hexagonal InCuAl2O4 in No. 187 by WC (remark: without LO-TO splitting) -> ω_max(Γ) 793 cm⁻¹
orthorhombic TaW7 in No. 65 by PET-MAD-S 1.6 (machine-learned potential) (remark: without LO-TO splitting) -> ω_max(Γ) 199 cm⁻¹
tetragonal HfPd2In in No. 123 by HSE (remark: without LO-TO splitting) -> ω_max(Γ) 163 cm⁻¹
tetragonal Mg2Ni in No. 140 by PET-OMat-S (machine-learned potential) (remark: without LO-TO splitting) -> ω_max(Γ) 281 cm⁻¹
Rb2Ag2HfTe4 in C2/m by PET-OMat-S (machine-learned potential) (remark: without LO-TO splitting) -> ω_max(Γ) 136 cm⁻¹
rhombohedral Ga2AlB2N5 in No. 160 by PET-MAD-S 1.6 (machine-learned potential) (remark: without LO-TO splitting) -> ω_max(Γ) 1212 cm⁻¹
cubic Mn4Se3S in No. 215 by GGA-PBEsol (remark: not the ground state; without LO-TO splitting) -> ω_max(Γ) 283 cm⁻¹
monoclinic Sr3Zn2P4 in No. 12 by DFT-LDA (remark: without LO-TO splitting) -> ω_max(Γ) 420 cm⁻¹
tetragonal Cd2Zn3Te5 in No. 119 by Stillinger-Weber (force field) (remark: without LO-TO splitting) -> ω_max(Γ) 269 cm⁻¹
hexagonal K2NaP in No. 194 by BLYP+D3(BJ) (remark: without LO-TO splitting) -> ω_max(Γ) 214 cm⁻¹
monoclinic Au8Zn2Al in No. 12 by GGA-PBEsol (remark: without LO-TO splitting) -> ω_max(Γ) 240 cm⁻¹
orthorhombic Rh3AgCu2Al2 in No. 47 by MACE-MPA-0 (machine-learned potential) (remark: without LO-TO splitting) -> ω_max(Γ) 313 cm⁻¹
hexagonal CoPtNi6 in No. 187 by PET-OMat-S (machine-learned potential) (remark: without LO-TO splitting) -> ω_max(Γ) 280 cm⁻¹
tetragonal Rb5CuO2Te in No. 123 by SevenNet-0 (machine-learned potential) (remark: without LO-TO splitting) -> ω_max(Γ) 647 cm⁻¹
tetragonal Mn2Ir4InAl in No. 123 by rVV10 (remark: without LO-TO splitting) -> ω_max(Γ) 316 cm⁻¹
hexagonal Zr6PdSe2 in No. 189 by HSE (remark: without LO-TO splitting) -> ω_max(Γ) 235 cm⁻¹
monoclinic ZnCuAg3 in No. 8 by PET-MAD-S 1.6 (machine-learned potential) (remark: without LO-TO splitting) -> ω_max(Γ) 176 cm⁻¹
La2PdAuO6 in R-3 by SevenNet-l3i5 (machine-learned potential) (remark: without LO-TO splitting) -> ω_max(Γ) 463 cm⁻¹
tetragonal Zr4CrMn3 in No. 123 by PET-OMat-S (machine-learned potential) (remark: without LO-TO splitting) -> ω_max(Γ) 201 cm⁻¹
Cu7Ag2 in P-31m by MACE-MPA-0 (machine-learned potential) (remark: without LO-TO splitting) -> ω_max(Γ) 211 cm⁻¹
eta-UO3, under +3.6% shear between [100] and [010] by r²SCAN (remark: without LO-TO splitting) -> ω_max(Γ) 799 cm⁻¹
BaPb2Ta2O8 in R3m by SevenNet-l3i5+D3(BJ) (machine-learned potential) (remark: without LO-TO splitting) -> ω_max(Γ) 896 cm⁻¹
triclinic C20H10N2 in No. 2, pressurized to 6 GPa by PET-OMat-S+D3(BJ) (machine-learned potential) (remark: without LO-TO splitting) -> ω_max(Γ) 3226 cm⁻¹
tetragonal Sc3Ag2In in No. 123 by GGA-PBEsol (remark: without LO-TO splitting) -> ω_max(Γ) 217 cm⁻¹